{"compound": "a-InGaZnO4 obtained at a quenching rate of 270 K ps⁻¹", "system": "Ga atom (bonded to 4 O; 2.63 Å from the defect) at an O vacancy (charge +2; the missing O was bonded to 1 In, 1 Ga and 2 Zn; nearest metals In at 2.4 Å, Zn at 2.4 Å, Ga at 2.6 Å, Zn at 3.0 Å and Zn at 3.2 Å)", "method": "HSE06 on r2SCAN geometries", "remark": "such values missed their lab check; a learned potential made the glass", "⁷¹Ga QCC (C_Q) [MHz]": -20.7}